Calculated properties

crystal	system	method	remark	activation barrier from the adsorbed reactant [eV]
formation of surface-bound EtCp and one O adatom from the adsorbed ring species cyclo[C(CH2CH3)CHCH(O)CHCH] on Ru(10-11)	-	r2SCAN+rVV10//rev-vdW-DF2	the same calculation in rev-vdW-DF2 missed its lab check	0.65
on Mo(321), the step SiH2OC(CH3)(CHC(CH3)(O))(a) → acac(a) + SiH2(a)	acac: acetylacetonate	RPBE//rev-vdW-DF2	-	0.32